{"compound": "CoMnTa2Te4", "space_group": "Pmn21, no. 31", "method": "r²SCAN+rVV10", "remark": "the magnetic order is undecided", "magnetic moment per atom [μB per atom]": 0.46}
{"compound": "Mn2CoNi2Si", "space_group": "C2/m, no. 12", "method": "r²SCAN", "magnetic moment per atom [μB per atom]": 0.00}
{"compound": "Rb3CaY3Te7", "space_group": "P3m1, no. 156", "method": "BEEF-vdW", "magnetic moment per atom [μB per atom]": 0.00}
{"compound": "FeSbO4", "space_group": "Pnc2, no. 30", "method": "r²SCAN+U", "magnetic moment per atom [μB per atom]": 0.00}
{"compound": "Mn2SBr2", "space_group": "R3m, no. 160", "method": "r²SCAN+rVV10", "magnetic moment per atom [μB per atom]": 0.00}
{"compound": "ordered Zr0.5Ti0.5CrGe", "space_group": "P4/nmm, no. 129", "method": "r²SCAN", "magnetic moment per atom [μB per atom]": 0.00}
{"compound": "Y2Si", "space_group": "Pmma, no. 51", "method": "r²SCAN", "remark": "the magnetic order is undecided", "magnetic moment per atom [μB per atom]": 0.03}
{"compound": "CdIn2SnSb4", "space_group": "P2221, no. 17", "method": "r²SCAN+rVV10", "magnetic moment per atom [μB per atom]": 0.00}